{"formula": "BaCaZnS3", "sg": "Cmcm", "case": "neutral S vacancy (5-fold site), 36-atom cell, from the pure elements", "xc": "PET-OMat-S (machine-learned potential)", "defect formation enthalpy ΔHf [eV]": 3.04}
{"formula": "WV₆O₁₂", "sg": "R3̄", "case": "neutral interstitial O, 38-atom cell, from the pure elements", "xc": "DFT (PBEsol)", "defect formation enthalpy ΔHf [eV]": -2.45}
{"formula": "GaIn₂N₃", "sg": "P31m", "case": "neutral In vacancy (site 2 of 2), 36-atom cell, from the pure elements", "xc": "DFT (PBEsol)", "defect formation enthalpy ΔHf [eV]": 5.96}
{"formula": "Au₇Ca", "sg": "Fm3̄m", "case": "neutral Au vacancy (next to 12 Au), 32-atom cell, Au-rich", "xc": "HSE06 hybrid DFT", "remark": "doubtful: it includes the strain energy of another functional's geometry", "defect formation enthalpy ΔHf [eV]": 0.87}
{"formula": "Cd₃S₂Te", "sg": "Cm", "case": "neutral S vacancy (site 1 of 4), 36-atom cell, from the pure elements", "xc": "r2SCAN+D3(BJ)-ATM+SOC", "remark": "doubtful: it includes the strain energy of another functional's geometry", "defect formation enthalpy ΔHf [eV]": 3.35}
{"formula": "Ga₂InAsSb₂", "sg": "P3m1", "case": "neutral antisite As on the Sb sublattice (next to 4 Ga), 24-atom cell, from the pure elements", "xc": "DFT (PBEsol)", "defect formation enthalpy ΔHf [eV]": -0.20}
{"formula": "NbTa₂K₃O₉", "sg": "Cmmm", "case": "neutral F in an interstitial position, 30-atom cell, from the pure elements", "xc": "SevenNet-l3i5 (machine-learned potential)", "defect formation enthalpy ΔHf [eV]": 0.69}
{"formula": "FeCa₂SbO₆", "sg": "P2₁/c", "case": "neutral Fe vacancy, 40-atom cell, from the pure elements", "xc": "r2SCAN+rVV10", "remark": "not the ground state; doubtful: it includes the strain energy of another functional's geometry", "defect formation enthalpy ΔHf [eV]": 7.19}